Calculated properties

* amorphous multicomponent oxide with In, Ga and Zn cations in a mole ratio of 3:2:1, Ga atom (bonded to 4 O at 1.83 to 1.96 Å), quenched, defect-free, sample ID 1: HSE06 on r²SCAN geometries (remark: such values missed their lab check; a learned potential made the glass) C_Q(⁷¹Ga) -25.5 MHz